Calculated properties

Crystal	Functional	Remark	Shortest adsorbate-to-substrate C–Mo bond distance [Å]	Shortest adsorbate-to-substrate Si–Mo bond distance [Å]	Longest intra-adsorbate C-H bond length [Å]	C–Si bond distance in the adsorbate [Å]	Si–Cl bond distance in the adsorbate [Å]
SiClCH3 on Mo(110)	rev-vdW-DF2	some starts fell apart, so it may be short-lived	2.68	2.47	1.13	1.92	2.11